crystal, case, theory, remark, result
MgO, "Al_i defect, ground-state configuration along the migration path", HSE06, not checked against measurements, "relaxation volume in charge state +1 with the Fermi level at the valence band maximum 28.9 Å^3; trace of the relaxation volume tensor for q = +1, EF at the CBM 39.3 Å^3"
O vacancy near the interface of SiO2 on the ±c polar faces of 4H-SiC, "5.6 Å into the amorphous SiO2 from interface 2, the C face, (000-1), of 4H-SiC against SiO2, total charge 0, reaction: Si-Si + a free H atom → Si• + H-Si, or a bridge of H", r2SCAN+rVV10, one path at one site in one model; not checked against measurements, initial-state energy relative to the neutral site and a free H atom -0.13 eV; saddle-point energy relative to the neutral site and a free H atom -0.02 eV; final-state energy relative to the neutral site and a free H atom -1.20 eV
SiI2OH(ads) → SiI2(ads) + OH(ads) on hexagonal MoSi2(10-11) (Si termination), -, rev-vdW-DF2, not checked against measurements; the surface itself rearranges, energy of reaction with all species adsorbed separately -0.31 eV
amorphous In-Ga-Zn-O (In:Ga:Zn = 10:1:1), "In atom (bonded to 6 O; 3.54 Å from the defect) at an O vacancy (charge 0; the missing O was bonded to 2 In, 1 Ga and 1 Zn; nearest metals In at 1.4 Å, Ga at 1.7 Å, In at 2.5 Å, Zn at 2.6 Å and In at 3.5 Å)", r²SCAN, "such values missed their lab check, which had only other elements; a learned potential made the glass", ¹¹⁵In C_Q -148 MHz; EFG asymmetry parameter η 0.61